Simulation summary

Q: What does PBEsol+U give for the (001) UPO4Cl surface (space group Cmcm, no. 63) (7.0 Å thin film)?
A: The net magnetization is 0.29 μB per atom.

Q: What does PET-MAD-S 1.6 (machine-learned potential) give for Ca8Zn6CdIn (space group Cmmm)?
A: The polycrystalline shear modulus in the Voigt-Reuss-Hill approximation is 23.49 GPa, the E_VRH is 57.87 GPa, the frequency of the highest optical mode at Γ in the computed cell is 205.6 cm-1, the polycrystalline Poisson's ratio ν (Hill average) is 0.232, the polycrystalline P-wave velocity is 4.186 km/s and the transverse acoustic velocity vT in polycrystalline form is 2.474 km/s.

Q: What does HSE06 give for Si substituting for P (site 1 of 3) in In3P2As (space group P1) (1 in 12) (remark: doubtful)?
A: The ΔE_sub is 2.11 eV.

Q: What does r2SCAN give for Al8Mn4Y (space group I4/mmm, no. 139)?
A: The density of states N(E) averaged over approximately EF ± 0.4 eV is 0.586 states/eV per atom.

Task: estimate the PBEsol result for Rh2Ir3 (space group I4/mmm, no. 139).
Answer: cell volume per atom 13.8 Å³ per atom

Q: What does MACE-MPA-0 (machine-learned potential) give for Sn2Ca2TeSeO12 (space group C2, no. 5)?
A: The cell volume per atom is 13.6 Å³ per atom.

Q: What does PBEsol give for the (101) InTe surface (space group I4/mcm, no. 140) (5.4 Å thin film)?
A: The surface energy σ is 0.22 J/m^2.

Task: estimate the PBEsol+D3(BJ)+SOC result for the (100) SnAgBaNaSe4 surface (space group I-4, no. 82) (14.8 Å thin film).
Answer: valence band maximum below the vacuum level 5.26 eV

Q: What does PBEsol give for the (100) AuRa2O3 surface (space group Immm, no. 71) (7.7 Å thin film)?
A: The density of states N(E) averaged over approximately EF ± 0.2 eV is 0.216 states/eV per atom.

Task: estimate the PBEsol result for Fe substituting for Ni (site 2 of 3) in Sr2Ni4Ga3Sn (space group C222) (1 in 12) (remark: doubtful).
Answer: net spin magnetisation per cell 1.527 Bohr magnetons

Q: What does PBEsol give for the (11-20) surface of Cu2FeAlO4 (space group P-3m1) (5.6 Å film)?
A: The net magnetization is 0.37 μB per atom.

Task: estimate the GAM result for a neutral gallium antisite on the magnesium site in Ga5Mg6N (space group R-3c, no. 167) (supercell of 24 atoms).
Answer: density of states N(E) averaged over approximately EF ± 0.4 eV 0.310 states/eV per atom

Q: What does PBEsol give for the (100) surface of Mg3Rh2Zn4 (space group C2/m) (4.2 Å film)?
A: The surface energy σ is 1.58 J/m^2.

Q: What does HISS give for a sheet of In2Ga6Se7S (space group Cm) (1 layer)?
A: The valence band maximum below the vacuum level is 6.56 eV.

Q: What does PBEsol give for SnCd4STe2Se2 (space group C2/m, no. 12)?
A: The density of states N(E) averaged over approximately EF ± 0.4 eV is 0.158 states/eV per atom.

Q: What does HISS give for the (110) Bi2Ni surface (space group Pa-3, no. 205) (9.2 Å thin film)?
A: The E_vac − EF is 4.22 eV.

Q: What does HSE06 give for an antimony-for-tellurium substitution in ordered GeS0.5Se0.25Te0.25 (space group Cc, no. 9) (substituted fraction x = 1/4)?
A: The theoretical largest Eg near the Fermi energy is 0.618 eV and the theoretical occupied-unoccupied gap is 0.000 eV.

Task: estimate the PBEsol result for a tin-for-antimony substitution in Ni9Mn2Sb (space group P4/mmm, no. 123) (substituted fraction x = 1/4).
Answer: density of states N(E) averaged over approximately EF ± 0.4 eV 1.007 states/eV per atom, spin polarization around the Fermi energy 10.10 %, net spin magnetisation per cell 37.93 Bohr magnetons and maximum atom-resolved spin moment 3.137 Bohr magnetons

Q: What does r2SCAN+rVV10 give for Hg substituting for Al (11-fold site) in Fe5Al8 (space group I-43m) (1 in 16)?
A: The density of states N(E) averaged over approximately EF ± 0.4 eV is 0.405 states/eV per atom, the spin polarization around the Fermi energy is -44.75 %, the net spin magnetisation per cell is 17.42 Bohr magnetons and the maximum atom-resolved spin moment is 2.349 Bohr magnetons.

Task: estimate the SCAN+rVV10 result for Mg4N2HF (space group Imma, no. 74).
Answer: ΔEf -1.35 eV atom⁻¹

Q: What does PBEsol give for the (110) surface of CaHfNi2 (space group P4/mmm) (4.5 Å film)?
A: The surface energy σ is 1.20 J/m^2.

Q: What does optB86b-vdW give for a neutral magnesium vacancy in Bi3Mg4 (space group I-43d, no. 220) (28-atom cell, Bi-rich growth conditions) (remark: doubtful: it includes the strain energy of another functional's geometry)?
A: The energy of formation is 0.73 eV.

Task: estimate the HSE06 result for GaAuS2 (space group Cc, no. 9).
Answer: cell volume per atom 22.6 Å³ per atom

Q: What does PET-OMat-S (machine-learned potential) give for VTa2Si2 (space group P4/mbm, no. 127)?
A: The single-crystal elastic constant C44 is 146.4 GPa, the polycrystalline Poisson's ratio ν (Hill average) is 0.254, the polycrystalline P-wave velocity is 5.871 km/s, the transverse acoustic velocity vT in polycrystalline form is 3.373 km/s and the Debye temperature (elastic) is 451.9 K.